Simulation summary

r2SCAN predicts that Y3GaO6 [R3] (remark: doubtful: it includes the strain energy of another functional's geometry) has a formation energy of -3.38 eV per atom.
r2SCAN predicts that CuFeSe₂ (copper iron diselenide) [R-3m] (initial symmetry R-3m) (remark: doubtful: it includes the strain energy of another functional's geometry) has a formation energy of -0.11 eV per atom.
PBEsol gives InGa5P6 [Cm] (remark: doubtful: it includes the strain energy of another functional's geometry) a formation energy of -0.35 eV per atom.
vdW-DF-C09 predicts that ordered Hf₀.₇₅Ti₀.₂₅S₂ [P-4m2] (remark: doubtful: it includes the strain energy of another functional's geometry) has a formation energy of -1.48 eV per atom.
r2SCAN gives the palladium nickel silicide PdNi₃Si₄ [Pm] (remark: doubtful: it includes the strain energy of another functional's geometry) a formation energy of -0.46 eV per atom.
PBE gives the scandium cobalt boride Sc₂Co₅B₄ [Pbam] a formation energy of -0.45 eV per atom.
rev-vdW-DF2 gives Nb₃MoS₂Se₆ [P3m1] a formation energy of -0.89 eV per atom.
PET-OMat-S (machine-learned potential) predicts that the rubidium copper sulfide RbCu₄S₃ [P4/mmm] has a formation energy of -0.41 eV per atom.
PET-OMAD-S (machine-learned potential) predicts that intermetallic Zr₄AlSn [P-6m2] has a formation energy of -0.46 eV per atom.
PBE predicts that the magnesium lead zinc sulfide Mg₃Pb₃Zn₂S₈ [C2/m] has a formation energy of -0.81 eV per atom.
PBE gives Mn₅SiC₂ [I4/mcm] a formation energy of -0.05 eV per atom.
LDA predicts that intermetallic MoCo₂ [Fd-3m] (remark: doubtful: it includes the strain energy of another functional's geometry) has a formation energy of -0.04 eV per atom.
r2SCAN predicts that the tungsten molybdenum silicide WMo₂Si₆ [C222] has a formation energy of -0.38 eV per atom.
PET-OMAD-S (machine-learned potential) gives the titanium platinum silicide Ti₃PtSi₄ [Pm] a formation energy of -0.68 eV per atom.
WC predicts that Ga₂AlB₃P₆ [P3m1] (remark: doubtful: it includes the strain energy of another functional's geometry) has a formation energy of 0.10 eV per atom.
SevenNet-0 (machine-learned potential) predicts that ordered RuPtGe₀.₅Si₁.₅ [Pm] has a formation energy of -0.63 eV per atom.
PBE predicts that Li₄SbNbO₆ [C2] has a formation energy of -2.06 eV per atom.
PBE+D3(BJ) predicts that ordered Ge₀.₅Si₀.₅N [P3m1] has a formation energy of -0.53 eV per atom.
WC predicts that the lead tin titanium oxide Pb₂SnTiO₆ [R3m] has a formation energy of -1.95 eV per atom.
PBEsol predicts that the tantalum niobium oxide TaNbO₅ [I4mm] has a formation energy of -2.64 eV per atom.
PBEsol gives the terbium indium arsenide TbInAs [P-6m2] a formation energy of -0.52 eV per atom.
SCAN gives ordered Ga₀.₅Al₀.₅Sb₀.₇₅As₀.₂₅ [R3m] (remark: doubtful: it includes the strain energy of another functional's geometry) a formation energy of -0.21 eV per atom.
PBE+D3(BJ) gives Hf2SSe3 [P-3m1] a formation energy of -1.42 eV per atom.
PBE+U gives Co2FeNbO6 [P21/c] a formation energy of -1.95 eV per atom.